## Si2CN4 in Aea2, Sr on Si's site
r2SCAN results
remark: this charge state isn't settled
distance between Sr and its nearest neighbor N in the +4 charge state: 2.54 angstrom
displacement of Sr from the lattice site in charge state +4: 2.97 angstrom
distance between Sr and its nearest neighbor N in the +2 charge state: 2.44 angstrom
displacement of Sr from the lattice site in charge state +2: 2.48 angstrom
distance between Sr and its nearest neighbor N in the -1 charge state: 2.38 angstrom
displacement of Sr from the lattice site in charge state -1: 1.34 angstrom